First-principles data

compound  space group  system  measured  method  remark  result
monoclinic Ge$_{6}$Sn$_{3}$SiC$_{6}$  Pm  -  -  PBEsol  -  formation energy 0.59 eV per atom
MgAgSn  I4/mmm  (110) surface, 6.8 Å film  -  HSE06  -  density of states within about 0.2 eV of the Fermi level 0.457 states/eV per atom
monoclinic O$_{2}$I  P2$_{1}$/c  neutral vacancy on the iodine sublattice (4-fold site), periodic cell with 24 atoms  -  rVV10  -  net spin moment of the cell 1 μB; largest spin moment on one atom 0.227 μB
hexagonal Hf$_{2}$N$_{2}$Se  P6$_{3}$/mmc  (11$\bar{2}$0)-oriented surface, film 7.2 angstroms in thickness  -  HSE06  -  surface energy 1.35 J/m²
monoclinic In$_{2}$Pd  C2/m  -  -  HSE06  -  density of states within about 0.4 eV of the Fermi level 0.315 states/eV per atom
monoclinic ZnSnCdO$_{3}$  P2$_{1}$/m  gallium substitutional on zinc, site fraction 1/4  -  BLYP+D3  -  substitution energy -0.37 eV
LiO  P-6m2  (11-20) surface, 7.8 Å film  -  r²SCAN+D4  -  surface energy 1.16 J/m²
tetragonal SnAuPd  I4mm  -  -  MACE-MPA-0 (machine-learned potential)  -  volume 18.9 Å³ per atom
rhombohedral ZnMgCu$_{7}$Ca$_{3}$  R$\bar{3}$m  -  -  r2SCAN  -  volume 16.9 Å³ per atom
tetragonal In$_{2}$AuCuZr$_{2}$  P$\bar{4}$m2  -  -  HSE06  -  calculated band gap 0.00 eV
Sc4RhZnGa2  R-3m  neutral Ga-on-Zn antisite, 32-atom cell  -  HSE03  -  density of states within about 0.4 eV of the Fermi level 0.406 states/eV per atom
BaLa3  P4/mmm  (110) surface, 13.1 Å film  -  r2SCAN  -  mean distance to the nearest neighbour 3.623 Å; distance between the film's outermost nuclei 12.09 Å; shortest distance between two atoms 3.408 Å
cubic Pt$_{7}$Mg  Fm$\bar{3}$m  silver substitutional on platinum (next to 12 Pt), site fraction 1/28  -  r²SCAN+SOC  -  density of states within about 0.4 eV of the Fermi level 0.916 states/eV per atom
tetragonal Pd$_{2}$CoFe  I4/mmm  neutral antisite cobalt on the iron sublattice, 32-atom cell, μ$_{i}$ = μ$_{i}$(pure element)  -  r2SCAN  -  formation energy 0.45 eV
CeNiAs  P-6m2  Al substituting for As, 1 in 8  -  TM  doubtful: it includes the strain energy of another functional's geometry  substitution energy 2.43 eV
NbRhPtCu  I-4m2  Pd substituting for Rh, 1 in 8  -  HSE06  -  density of states within about 0.4 eV of the Fermi level 0.321 states/eV per atom
rhombohedral HfCoF$_{6}$  R$\bar{3}$  neutral vacancy on the hafnium sublattice, periodic cell with 32 atoms  -  PBEsol  doubtful: the moment doesn't fit the electron count, so bands are partly filled on this k-mesh  net spin moment of the cell 14.83 μB; largest spin moment on one atom 2.872 μB
La5Al2Sn  I4/mcm  neutral La vacancy (14-fold site), 32-atom cell  -  HISS  -  density of states within about 0.4 eV of the Fermi level 0.747 states/eV per atom
cubic MnCrV$_{2}$  Fm$\bar{3}$m  -  -  PET-OMat-S (machine-learned potential)  -  formation energy -0.20 eV per atom
tetragonal InP  P4$_{2}$/mnm  (001)-oriented surface, film 6.2 angstroms in thickness  InP (zincblende, F-43m): electron affinity 4.35 eV (300 K)  WC  -  electron affinity 4.61 eV
HgCd2SSeTe  C2, No. 5  -  -  Stillinger-Weber (force field)  -  shear modulus (Hill average) 23.81 GPa; Young's modulus (Hill average) 61.73 GPa; highest zone-centre vibration of the computed cell 356.6 cm⁻¹; energy of mixing from Cd3SSeTe and Hg3SSeTe in the Imm2 structure -9.160 meV/atom; Poisson's ratio (Hill average) 0.296; longitudinal speed of sound in a polycrystal 3.579 km/s
Na3AuO2  P42/mnm  -  -  PBEsol  -  formation energy -1.08 eV per atom
monoclinic Li$_{2}$Rb$_{3}$CsSb$_{2}$  Pm  -  -  r2SCAN  -  median energy of the optical transitions 3.159 eV; energy of mixing from Cs2LiSb and Rb2LiSb in the Cmcm structure 2.987 meV/atom
monoclinic SnSi$_{2}$  P2/m  neutral hydrogen interstitial, periodic cell with 24 atoms  -  LDA  -  calculated gap between filled and empty levels 0.000 eV